InF3 (01-12), reaction In(NMe3)* + 3 F* → In vacancy + InF3(NMe3)(g) at a top In atom (originally bonded to 6 F), 1.17 nm² cell | rev-vdW-DF2//r²SCAN+rVV10 (remark: not checked against measurements; a state may be metastable) | ΔE_des of the etch product 3.83 eV
alpha-AlF3 (01-12) slab with one surplus AlF3 formula unit on the surface, reaction Al(CH3CN)* + 3 F* → AlF3(CH3CN)(g) at the added Al atom (originally bonded to 5 F), 1.92 nm² cell | ωB97M-V//r²SCAN+rVV10 (remark: not checked against measurements; a state may be metastable) | ΔE_des of the etch product 2.67 eV
FeF3(01-12) surface at its five-coordinated site, reaction FeBr* + 2 F* → Fe vacancy + FeF2Br(g) at a top Fe atom (originally bonded to 5 F), 1.33 nm² cell | RPBE//r²SCAN+rVV10 (remark: not checked against measurements; a state may be metastable) | ΔE_des of the etch product 2.03 eV
CuCl2 (001), reaction Cu(PEt3)2* + 2 Cl* → Cu vacancy + CuCl2(PEt3)2(g) at a top Cu atom (originally bonded to 4 Cl), 1.67 nm² cell | r²SCAN+rVV10 (remark: not checked against measurements; a lower magnetic state may exist; a state may be metastable; a structure isn't fully relaxed; another spin state is close in energy; includes a change of distant moments; its electronic state is in doubt) | ΔE_des of the etch product 2.54 eV